DFT results

crystal & case & theory & breaking Rh-C bond distance at the TS [Å] & rigid-slab imaginary frequency at the first-order saddle point, given as a positive number [cm-1] & total net Bader charge of the adsorbed species in the TS geometry [e] & zero-point energy contribution to the forward activation barrier [eV] \\
\hline
reaction Rh(hfac)(CO)2* → Rh(hfac)(CO)* + CO* on Rh(111) precovered with 5.7 NH per nm² & 1.57 nm² cell, hfac: hexafluoroacetylacetonate & rev-vdW-DF2 & 2.71 & 200 & -0.73 & -0.03 \\